With HSE06, we obtain for Vac_C–Sn_C in cubic diamond (C) (charge +1, spin 1/2, about C2h symmetry, nucleus: C with 4 C at 1.52 to 1.55 Å, 2.41 Å from the atom with the most spin, mean of 4 alike) a principal ¹³C hyperfine value (smallest in size) of 6.68 MHz, a principal ¹³C hyperfine value (middle in size) of 6.74 MHz, a principal ¹³C hyperfine value (largest in size) of 14.1 MHz and a core-polarization part of the isotropic ¹³C hyperfine coupling of -2.37 MHz.